Simulation summary

| Formula | Symmetry | Case | Theory | Remark | Result |
|---|---|---|---|---|---|
| 2H-aluminium nitride | - | H_i, charge 0, spin 1/2, about C3v symmetry, nucleus: Al with 4 N at 1.89 to 1.90 Å, 2.45 Å from the atom with the most spin, mean of 3 alike | DFT-HSE06 | this charge is never the stable one | ²⁷Al quadrupolar coupling constant 1.35 MHz; asymmetry parameter of the electric-field-gradient (EFG) tensor 0.49; integrated spin magnetization in the atom's Voronoi volume -0.001 electrons; d contribution to the site's PAW-sphere spin magnetisation -0.001 electrons |
| theta-Al2O3 | C2/m | vacancy of Al, charge 0, spin 3/2, on the Al site with 4 O at a mean 1.77 Å, about C2 symmetry, nucleus: Al with 6 O at 1.86 to 2.03 Å, 4.35 Å from the atom with the most spin, mean of 2 alike | PBEsol on HSE06 geometries | the ground state is unsure | ²⁷Al quadrupolar coupling constant -4.78 MHz; integrated spin magnetization in the atom's Voronoi volume -0.002 electrons |
| diamond cubic elemental silicon | - | Al_i, charge +2, spin 1/2, about Td symmetry, nucleus: Al with 10 Si at 2.48 to 2.77 Å, part of the defect and with the most spin | DFT-HSE06 | - | ²⁷Al quadrupolar coupling constant 0.00 MHz; integrated spin magnetization in the atom's Voronoi volume 0.225 electrons; atomic s spin population ρ_s (PAW sphere) 0.147 electrons; p-orbital spin population in the atom's PAW sphere 0.011 electrons; d contribution to the site's PAW-sphere spin magnetisation 0.001 electrons |
| indium gallium zinc oxide (InGaZnO4) | P2/m, #10 | (F_i–Al_Ga) defect complex, Ga and Zn ordered in rows, charge 0, spin 1/2, about C1 symmetry, nucleus: Al with 1 F at 1.78 Å and 5 O at 1.83 to 2.07 Å, part of the defect, 2.07 Å from the atom with the most spin | DFT-HSE06 | - | ²⁷Al quadrupolar coupling constant -8.46 MHz; asymmetry parameter of the electric-field-gradient (EFG) tensor 0.58; integrated spin magnetization in the atom's Voronoi volume -0.003 electrons; atomic s spin population ρ_s (PAW sphere) -0.001 electrons; p-orbital spin population in the atom's PAW sphere -0.002 electrons |
| cubic diamond (carbon) | - | Al_C, charge +1, spin 1, about C3v symmetry, nucleus: Al with 4 C at 1.76 to 1.81 Å, part of the defect, 1.81 Å from the atom with the most spin | DFT-HSE06 | probably depends on the cell's size | ²⁷Al quadrupolar coupling constant -19.4 MHz; asymmetry parameter of the electric-field-gradient (EFG) tensor 0.00; integrated spin magnetization in the atom's Voronoi volume 0.113 electrons; atomic s spin population ρ_s (PAW sphere) -0.007 electrons; p-orbital spin population in the atom's PAW sphere 0.108 electrons; d contribution to the site's PAW-sphere spin magnetisation 0.046 electrons |
| alpha-quartz silicon(IV) oxide | P3_221, #154 | (F_i–Al_Si) defect complex, charge +1, spin 1/2, about C1 symmetry, nucleus: Al with 4 O at 1.66 to 1.86 Å, part of the defect, 1.74 Å from the atom with the most spin | DD-PBE0 on HSE06 geometries | a lower, rearranged state exists; HSE06, which gave the structure, may spread the hole too far | ²⁷Al quadrupolar coupling constant -19.6 MHz; integrated spin magnetization in the atom's Voronoi volume -0.016 electrons |
| β-trisilicon tetranitride | - | (O_i–Al_Si) defect complex, charge +1, spin 1, about C1 symmetry, nucleus: Al with 4 N at 1.79 to 1.95 Å and 1 O at 1.92 Å, part of the defect, 1.88 Å from the atom with the most spin | DD-PBE0 on HSE06 geometries | - | ²⁷Al quadrupolar coupling constant 13.2 MHz; integrated spin magnetization in the atom's Voronoi volume -0.007 electrons |